According to r2SCAN + T-matrix and Boltzmann transport, the H_i defect in 3C-SiC (space group F-43m) (1E20 defects/cc, defect charge -1, free-carrier scattering off) (remark: this method missed its lab check on dopants that give free carriers; the defect's scattering is probably a little low) has an average phonon-defect scattering rate at 2 THz of 0.064 ns⁻¹, an average phonon-defect scattering rate at 3 THz of 0.36 ns⁻¹, an average phonon-defect scattering rate at 4 THz of 1.4 ns⁻¹, an average phonon-defect scattering rate at 6 THz of 25 ns⁻¹, an average phonon-defect scattering rate at 8 THz of 130 ns⁻¹ and an average phonon-defect scattering rate at 12 THz of 45 ns⁻¹. At the r2SCAN + T-matrix and Boltzmann transport level, Er on Ga's site in ZnInGaO4 (space group R3m) (ordered model, neutral, 1e20 defects/cm³) (remark: this method missed its lab check; the real, disordered material conducts heat much less well) shows an average phonon-defect scattering rate at 0.5 THz of 0.016 ns⁻¹, an average phonon-defect scattering rate at 1 THz of 0.32 ns⁻¹, an average phonon-defect scattering rate at 1.5 THz of 2.7 ns⁻¹, an average phonon-defect scattering rate at 2 THz of 23 ns⁻¹, an average phonon-defect scattering rate at 3 THz of 57 ns⁻¹ and an average phonon-defect scattering rate at 4 THz of 32 ns⁻¹. According to r2SCAN + T-matrix and Boltzmann transport, the B_i defect in cubic diamond (C) (1E20 defects/cc, defect charge +1, free-carrier scattering off) (remark: this method missed its lab check on dopants that give free carriers) has an average phonon-defect scattering rate at 4 THz of 3.8 ns⁻¹, an average phonon-defect scattering rate at 6 THz of 39 ns⁻¹, an average phonon-defect scattering rate at 8 THz of 270 ns⁻¹, an average phonon-defect scattering rate at 12 THz of 230 ns⁻¹, an average phonon-defect scattering rate at 16 THz of 180 ns⁻¹ and an average phonon-defect scattering rate at 24 THz of 110 ns⁻¹. According to r2SCAN + T-matrix and Boltzmann transport, As on Ga's site in beta-Ga2O3 (space group C2/m) (octahedral Ga site, neutral, 1e20 defects/cm³) (remark: this method missed its lab check) has an average phonon-defect scattering rate at 1.5 THz of 0.87 ns⁻¹, an average phonon-defect scattering rate at 2 THz of 4.3 ns⁻¹, an average phonon-defect scattering rate at 3 THz of 40 ns⁻¹, an average phonon-defect scattering rate at 4 THz of 58 ns⁻¹ and an average phonon-defect scattering rate at 6 THz of 54 ns⁻¹. At the r2SCAN + T-matrix and Boltzmann transport level, a vacancy on As's site in zinc-blende InAs (space group F-43m) (charge +1, no free-carrier scattering, 1e20 defects/cm³) (remark: this method missed its lab check on dopants that give free carriers; the defect's scattering is probably a little low; the host's gap nearly or wholly closes in this functional; a lower structure may have been missed; this charge state may not be the stable one) shows an average phonon-defect scattering rate at 0.5 THz of 0.76 ns⁻¹, an average phonon-defect scattering rate at 1 THz of 76 ns⁻¹, an average phonon-defect scattering rate at 1.5 THz of 60 ns⁻¹ and an average phonon-defect scattering rate at 2 THz of 74 ns⁻¹. According to PBEsol (partly with r2SCAN force constants) + T-matrix and Boltzmann transport, the N_O defect in B4 ZnO (1E20 defects/cc, defect charge -1, free-carrier scattering off) (remark: the same calculation in r2SCAN missed its lab check on dopants that give free carriers; the defect's scattering is probably a little low; the longest shear waves are probably too slow) has an average phonon-defect scattering rate at 0.5 THz of 0.0039 ns⁻¹ and an average phonon-defect scattering rate at 1 THz of 0.063 ns⁻¹. At the HSE06 (partly with r2SCAN force constants) + T-matrix and Boltzmann transport level, the P_B defect in c-BAs (q = +1, 1 unpaired spin, defect density 1e20 cm⁻³, without phonon-carrier scattering) (remark: the same calculation in r2SCAN missed its lab check on dopants that give free carriers; leaves out scattering by the defect's spin or reorientation; rough, as its electronic state depends on the k-points) shows an average phonon-defect scattering rate at 1.5 THz of 5.8 ns⁻¹, an average phonon-defect scattering rate at 2 THz of 55 ns⁻¹, an average phonon-defect scattering rate at 3 THz of 160 ns⁻¹, an average phonon-defect scattering rate at 4 THz of 72 ns⁻¹, an average phonon-defect scattering rate at 6 THz of 57 ns⁻¹ and an average phonon-defect scattering rate at 8 THz of 56 ns⁻¹. At the HSE06 (partly with r2SCAN force constants) + T-matrix and Boltzmann transport level, the Cl_P defect in zinc-blende BP (1E20 defects/cc, defect charge +2, free-carrier scattering off) (remark: the same calculation in r2SCAN missed its lab check on dopants that give free carriers; from a small supercell, whose images affect the defect strongly) shows an average phonon-defect scattering rate at 1.5 THz of 0.33 ns⁻¹, an average phonon-defect scattering rate at 2 THz of 1.2 ns⁻¹, an average phonon-defect scattering rate at 3 THz of 11 ns⁻¹, an average phonon-defect scattering rate at 4 THz of 320 ns⁻¹, an average phonon-defect scattering rate at 6 THz of 52 ns⁻¹ and an average phonon-defect scattering rate at 8 THz of 89 ns⁻¹. According to PBEsol (partly with r2SCAN force constants) + T-matrix and Boltzmann transport, the Li_i defect in alpha-GaN (1E20 defects/cc, defect charge +1, free-carrier scattering off) (remark: the same calculation in r2SCAN missed its lab check on dopants that give free carriers; the defect's scattering is probably a little low) has an average phonon-defect scattering rate at 1 THz of 0.023 ns⁻¹, an average phonon-defect scattering rate at 1.5 THz of 0.12 ns⁻¹, an average phonon-defect scattering rate at 2 THz of 0.42 ns⁻¹, an average phonon-defect scattering rate at 3 THz of 2.8 ns⁻¹, an average phonon-defect scattering rate at 4 THz of 22 ns⁻¹ and an average phonon-defect scattering rate at 6 THz of 56 ns⁻¹. At the HSE06 (partly with r2SCAN force constants) + T-matrix and Boltzmann transport level, the Mg_Ge defect in zinc-blende GeSi (ordered structure, -2 charge state, defect concentration 1×10²⁰ cm⁻³, electron-phonon scattering neglected) (remark: the same calculation in r2SCAN missed its lab check on dopants that give free carriers; the change in the bonds probably reaches beyond the atoms calculated; the real, disordered material conducts heat much less well) shows an average phonon-defect scattering rate at 0.5 THz of 0.031 ns⁻¹, an average phonon-defect scattering rate at 1 THz of 0.51 ns⁻¹, an average phonon-defect scattering rate at 1.5 THz of 3.0 ns⁻¹, an average phonon-defect scattering rate at 2 THz of 15 ns⁻¹, an average phonon-defect scattering rate at 3 THz of 110 ns⁻¹ and an average phonon-defect scattering rate at 4 THz of 59 ns⁻¹. According to r2SCAN + T-matrix and Boltzmann transport, Ge on Be's site in wurtzite BeO (space group P63mc) (neutral, 1e20 defects/cm³) (remark: this method missed its lab check) has an average phonon-defect scattering rate at 3 THz of 740 ns⁻¹, an average phonon-defect scattering rate at 4 THz of 150 ns⁻¹, an average phonon-defect scattering rate at 6 THz of 68 ns⁻¹, an average phonon-defect scattering rate at 8 THz of 160 ns⁻¹, an average phonon-defect scattering rate at 12 THz of 140 ns⁻¹ and an average phonon-defect scattering rate at 16 THz of 160 ns⁻¹. According to PBEsol (partly with r2SCAN force constants) + T-matrix and Boltzmann transport, the O_N defect in cubic BN (1E20 defects/cc, defect charge +1, free-carrier scattering off) (remark: the same calculation in r2SCAN missed its lab check on dopants that give free carriers; the defect's scattering is probably a little low) has an average phonon-defect scattering rate at 3 THz of 0.015 ns⁻¹, an average phonon-defect scattering rate at 4 THz of 0.048 ns⁻¹, an average phonon-defect scattering rate at 6 THz of 0.27 ns⁻¹, an average phonon-defect scattering rate at 8 THz of 0.97 ns⁻¹, an average phonon-defect scattering rate at 12 THz of 7.4 ns⁻¹ and an average phonon-defect scattering rate at 16 THz of 47 ns⁻¹. According to r2SCAN + T-matrix and Boltzmann transport, the Sr_Ga defect in zinc-blende GaAs (space group F-43m) (q = -1, Sr relaxed off-site, no electron–phonon scattering, defect density 1e20 cm⁻³) (remark: this method missed its lab check on dopants that give free carriers; the defect's scattering is probably a little low; rough, as an atom is too loosely held to be harmonic) has an average phonon-defect scattering rate at 0.5 THz of 0.40 ns⁻¹, an average phonon-defect scattering rate at 1 THz of 250 ns⁻¹, an average phonon-defect scattering rate at 1.5 THz of 84 ns⁻¹, an average phonon-defect scattering rate at 2 THz of 94 ns⁻¹, an average phonon-defect scattering rate at 3 THz of 64 ns⁻¹ and an average phonon-defect scattering rate at 4 THz of 29 ns⁻¹. According to PBEsol (partly with r2SCAN force constants) + T-matrix and Boltzmann transport, interstitial H in AlSb (space group F-43m) (charge -1, no free-carrier scattering, 1e20 defects/cm³) (remark: the same calculation in r2SCAN missed its lab check on dopants that give free carriers; the defect's scattering is probably a little low) has an average phonon-defect scattering rate at 0.5 THz of 0.049 ns⁻¹, an average phonon-defect scattering rate at 1 THz of 1.2 ns⁻¹, an average phonon-defect scattering rate at 1.5 THz of 46 ns⁻¹, an average phonon-defect scattering rate at 2 THz of 58 ns⁻¹ and an average phonon-defect scattering rate at 3 THz of 50 ns⁻¹. According to HSE06 (partly with r2SCAN force constants) + T-matrix and Boltzmann transport, the Ti_Hf defect in baddeleyite-type HfO2 (defect conc. 1E20/cm³, charge 0) (remark: the same calculation in r2SCAN missed its lab check; the host's anharmonic force constants fit less well than usual) has an average phonon-defect scattering rate at 1.5 THz of 1.3 ns⁻¹, an average phonon-defect scattering rate at 2 THz of 3.9 ns⁻¹, an average phonon-defect scattering rate at 3 THz of 16 ns⁻¹, an average phonon-defect scattering rate at 4 THz of 32 ns⁻¹, an average phonon-defect scattering rate at 6 THz of 51 ns⁻¹ and an average phonon-defect scattering rate at 8 THz of 86 ns⁻¹. According to HSE06 (partly with r2SCAN force constants) + T-matrix and Boltzmann transport, Cu on Mg's site in MgO (space group Fm-3m) (charge -1, no free-carrier scattering, 1e20 defects/cm³) (remark: the same calculation in r2SCAN missed its lab check on dopants that give free carriers; the defect's scattering is probably a little low) has an average phonon-defect scattering rate at 2 THz of 1.3 ns⁻¹, an average phonon-defect scattering rate at 3 THz of 180 ns⁻¹, an average phonon-defect scattering rate at 4 THz of 53 ns⁻¹, an average phonon-defect scattering rate at 6 THz of 28 ns⁻¹, an average phonon-defect scattering rate at 8 THz of 65 ns⁻¹ and an average phonon-defect scattering rate at 12 THz of 98 ns⁻¹. At the r2SCAN + T-matrix and Boltzmann transport level, the Ta_Al defect in zinc-blende AlAs (neutral defect with 2 unpaired electrons, concentration 1 × 10²⁰ cm⁻³) (remark: this method missed its lab check; leaves out scattering by the defect's spin or reorientation) shows an average phonon-defect scattering rate at 0.5 THz of 0.085 ns⁻¹, an average phonon-defect scattering rate at 1 THz of 2.1 ns⁻¹, an average phonon-defect scattering rate at 1.5 THz of 34 ns⁻¹, an average phonon-defect scattering rate at 2 THz of 210 ns⁻¹, an average phonon-defect scattering rate at 3 THz of 68 ns⁻¹ and an average phonon-defect scattering rate at 4 THz of 54 ns⁻¹. At the r2SCAN + T-matrix and Boltzmann transport level, the B_Ga defect in zinc-blende GaSb (defect conc. 1E20/cm³, charge 0) (remark: this method missed its lab check) shows an average phonon-defect scattering rate at 0.5 THz of 0.037 ns⁻¹, an average phonon-defect scattering rate at 1 THz of 0.87 ns⁻¹, an average phonon-defect scattering rate at 1.5 THz of 15 ns⁻¹, an average phonon-defect scattering rate at 2 THz of 59 ns⁻¹ and an average phonon-defect scattering rate at 3 THz of 33 ns⁻¹. At the r2SCAN + T-matrix and Boltzmann transport level, the Bi_P defect in cubic InP (space group F-43m) (defect conc. 1E20/cm³, charge 0) (remark: this method missed its lab check) shows an average phonon-defect scattering rate at 0.5 THz of 0.18 ns⁻¹, an average phonon-defect scattering rate at 1 THz of 17 ns⁻¹, an average phonon-defect scattering rate at 1.5 THz of 54 ns⁻¹, an average phonon-defect scattering rate at 2 THz of 46 ns⁻¹ and an average phonon-defect scattering rate at 3 THz of 38 ns⁻¹. According to PBEsol (partly with r2SCAN force constants) + T-matrix and Boltzmann transport, Gd on Al's site in wurtzite AlN (space group P63mc) (neutral, 1e20 defects/cm³) (remark: the same calculation in r2SCAN missed its lab check) has an average phonon-defect scattering rate at 2 THz of 17 ns⁻¹, an average phonon-defect scattering rate at 3 THz of 750 ns⁻¹, an average phonon-defect scattering rate at 4 THz of 140 ns⁻¹, an average phonon-defect scattering rate at 6 THz of 80 ns⁻¹, an average phonon-defect scattering rate at 8 THz of 100 ns⁻¹ and an average phonon-defect scattering rate at 12 THz of 76 ns⁻¹. According to r2SCAN + T-matrix and Boltzmann transport, the Cr_In defect in cubic In2O3 (C2-symmetric In site, charge +1, 2 unpaired electrons, no free-carrier scattering, 1e20 defects/cm³) (remark: this method missed its lab check on dopants that give free carriers; the defect's scattering is probably a little low; leaves out scattering by the defect's spin or reorientation) has an average phonon-defect scattering rate at 0.5 THz of 0.012 ns⁻¹, an average phonon-defect scattering rate at 1 THz of 0.21 ns⁻¹, an average phonon-defect scattering rate at 1.5 THz of 1.1 ns⁻¹, an average phonon-defect scattering rate at 2 THz of 4.0 ns⁻¹, an average phonon-defect scattering rate at 3 THz of 28 ns⁻¹ and an average phonon-defect scattering rate at 4 THz of 52 ns⁻¹. At the HSE06 (partly with r2SCAN force constants) + T-matrix and Boltzmann transport level, the S_Ge defect in Ge-I (q = +1, 1 unpaired spin, defect density 1e20 cm⁻³, without phonon-carrier scattering) (remark: the same calculation in r2SCAN missed its lab check on dopants that give free carriers; leaves out scattering by the defect's spin or reorientation; from a small supercell, whose images affect the defect strongly) shows an average phonon-defect scattering rate at 0.5 THz of 0.24 ns⁻¹, an average phonon-defect scattering rate at 1 THz of 5.2 ns⁻¹, an average phonon-defect scattering rate at 1.5 THz of 53 ns⁻¹, an average phonon-defect scattering rate at 2 THz of 87 ns⁻¹, an average phonon-defect scattering rate at 3 THz of 41 ns⁻¹ and an average phonon-defect scattering rate at 4 THz of 24 ns⁻¹.